We ran r2SCAN meta-GGA on the (001) surface of BaCuO2 in Cmcm (6.0 Å film) and found that its WF is 3.0 eV.
When the (001) surface of rock-salt NZr (13.8 Å film) is calculated with DFT (PBEsol), the WF is 2.4 eV. Experimentally, NZr (Fm-3m) has a work function of 3.9 eV.
We ran revPBE on the (10-10) surface of AuPd in R-3m (4.1 Å film) and found that its WF is 5.2 eV.
When the (001) surface of orthorhombic PtSi in Pnma (8.9 Å film) is calculated with DFT (PBE), the WF is 4.8 eV. In the lab, PtSi (Pnma) shows a work function of 4.97 eV.
When the (0001) surface of MoPb2 in P6422 (10.1 Å film) is calculated with DFT (PBEsol), the WF is 3.7 eV.
When the (100) surface of AsCa4OSb in I4mm (11.4 Å film) is calculated with DFT (PBEsol), the WF is 3.1 eV.
We ran r2SCAN meta-GGA on the (010) surface of AuCu3Sn4 in C2/m (4.2 Å film) and found that its WF is 4.6 eV.
We ran r2SCAN+SOC on the (110) surface of ordered Hf0.5Zr0.5C in P4/mmm (4.7 Å film) and found that its WF is 2.9 eV.
When a 2D slab of ReSSe in P-3m1 (3 layers) is calculated with PBE+D3(BJ) (remark: doubtful), the WF is 4.1 eV.
When the (0001) surface of AlBiV in P3112 (12.1 Å film) is calculated with DFT (PBE) (remark: doubtful), the WF is 4.0 eV.
We ran r2SCAN meta-GGA on the (11-20) surface of C2SiW in R3m (4.7 Å film) and found that its WF is 4.6 eV.
We ran r2SCAN meta-GGA on the (0001) surface of hcp Pb (17.5 Å film) and found that its WF is 3.9 eV. In experiments on Pb (Fm-3m), the work function is 3.94 eV (contact potential).
When the (11-20) surface of ordered Hf0.5Zr0.5N in P-6m2 (6.3 Å film) is calculated with optB88-vdW, the WF is 4.0 eV.
We ran r2SCAN meta-GGA on substitutional lead on the antimony site in a sheet of BiSbTe3 (under +3% of biaxial strain in its plane, 25% Pb) (remark: doubtful) and found that its WF is 5.4 eV.
When the (100) surface of ordered Ta0.25Nb0.75N in Imm2 (4.4 Å film) is calculated with DFT (PBE), the WF is 4.0 eV.
When a (001) film of TiRuGe (about 12 Å thick (on the ordered crystal's own axes), with W for the outermost Ti) is calculated with DFT (PBEsol), the WF is 4.3 eV.